Calculated properties

[rev-vdW-DF2] reaction Me-amd* → CH3CNCH3* + CH3N* on Co/Si-terminated CoSi2(110), Me-amd: N,N'-dimethylacetamidinate: dTS(C-N), breaking bond = 1.80 Å, rigid-slab imaginary frequency at the first-order saddle point, given as a positive number = 307 cm^-1, Bader charge on the adsorbate in the transition state (net) = -1.85 e, zero-point energy correction to the forward activation energy = -0.10 eV
[rev-vdW-DF2] the reaction CH3NH2* → CH3* + NH2* on Al-terminated NiAl(100): dTS(C-N), breaking bond = 2.15 Å, rigid-slab imaginary frequency at the first-order saddle point, given as a positive number = 586 cm^-1, Bader charge on the adsorbate in the transition state (net) = -0.66 e, zero-point energy correction to the forward activation energy = -0.18 eV